Task: estimate the r2SCAN meta-GGA result for the point defect Zr_V in CrV2S4 (P-1, no. 2) (on 1 of 8 sublattice sites) (remark: doubtful: it includes the strain energy of another functional's geometry).
Answer: substitution energy -0.94 eV

Task: estimate the r2SCAN+D3(BJ) result for the point defect v_V^{0} in VPd5Au2 (I4/mmm, no. 139) (32-atom cell, chemical potentials of the pure elements) (remark: doubtful: it includes the strain energy of another functional's geometry).
Answer: formation enthalpy 2.26 eV

Q: What does r2SCAN+SOC give for the Ta2Pd(110) surface (Fmmm, no. 69) (13.8 Å slab) (remark: doubtful: it includes the strain energy of another functional's geometry)?
A: The surface formation energy is 2.62 J/m2.

Task: estimate the PET-OMat-S (machine-learned potential) result for Sr3Au2Sn2 (C2/m).
Answer: mean atomic volume 31.5 Å^3/atom

Task: estimate the MACE-MPA-0 (machine-learned potential) result for IrPtNi2Al4 (I4mm, no. 107).
Answer: lowest ω_opt(Γ) (< 0 if imaginary) 84.30 1/cm

Task: estimate the r2SCAN+D3(BJ) result for vanadium at the Ti position in Y2TiInN (P4/mmm, no. 123) (x_V = 16.7%).
Answer: density of electronic states g(E) within roughly 0.4 eV on either side of the Fermi level 0.411 states/eV per atom, spin polarization near EF 9.46 %, net magnetic moment of the simulation cell (spin only) 11.42 μ_B and maximum local spin moment 2.062 μ_B

Task: estimate the MS1 result for the point defect S_O (4-fold site) in NaBa2Ta3O9 (P-3m1, no. 164) (on 1 of 18 sublattice sites) (remark: doubtful: it includes the strain energy of another functional's geometry).
Answer: substitution energy 3.71 eV

Q: What does DFT (PBEsol) give for the point defect Cu_Fe in Yb2FeS4 (I41/amd, no. 141) (on 1 of 4 sublattice sites) (remark: doubtful: the run may have ended in a false, metastable or unconverged electronic or spin state)?
A: The density of electronic states g(E) within roughly 0.4 eV on either side of the Fermi level is 2.671 states/eV per atom, the spin polarization near EF is 47.57 % and the net magnetic moment of the simulation cell (spin only) is 9.264 μ_B.

Q: What does HSE06 hybrid DFT give for ordered Cd0.75Hg0.25O (Pmn21, no. 31)?
A: The calculated band-gap energy is 0.60 eV.

Q: What does PET-MAD-S 1.6 (machine-learned potential) give for PdPbF6 (R-3m, no. 166)?
A: The lowest ω_opt(Γ) (< 0 if imaginary) is -88.33 1/cm.

Task: estimate the PET-MAD-S 1.6 (machine-learned potential) result for the ZrGa2Al3(001) surface (C2/c, no. 15) (3.9 Å slab).
Answer: surface formation energy 1.21 J/m2

Q: What does AM05 give for the point defect In_Cd in SrCd2As2 (P-3m1, no. 164) (on 1 of 12 sublattice sites)?
A: The calculated energy gap between occupied and unoccupied states is 0.000 eV.